## Cd2Ga2Se5 (R3m)
r2SCAN+rVV10 results
ΔE_f: -0.55 eV per atom

## Cu₂GaAlS₄ (I4̄), (101) facet
HSE06, as a correction to r2SCAN+rVV10 results
ionisation energy calculated with HSE06: 6.14 eV
HSE06 electron affinity of the most stable surface: 3.34 eV

## Li₂Sr₂Nb₃O₁₀ (I4/mmm)
r2SCAN meta-GGA results
shear modulus G: 75 GPa
Young's modulus (Y): 187 GPa

## Na₂CeCu₂Te₄ (C2/m)
r2SCAN+rVV10 results
shear modulus G: 10 GPa
Young's modulus (Y): 27 GPa

## Ba₃Sn₂ (P4/mbm), (111) facet
r2SCAN+rVV10 results
surface energy per unit area: 0.61 J/m2

## Pd₃Te₄ (C2/m), (100) facet
RPBE results
E_ads(H) from RPBE: 0.48 eV
CO adsorption energy (RPBE): -0.01 eV
H adsorption energy minus CO adsorption energy (RPBE): 0.50 eV

## Cs2HfW3O12 (R-3m)
r2SCAN meta-GGA results
electronic contribution to the dielectric constant from r2SCAN: 4.84

## WZ InP
r2SCAN meta-GGA results
crystallographic density D_x: 4.70 g/cc
energy above the lowest-energy combination of other phases: -277 meV per atom
E_coh: 3.27 eV per atom
observed: InP (F-43m): density 4.79 g/cm³ (300 K), cohesive energy 155.7 kcal/mol, or 3.376 eV per atom (298 K)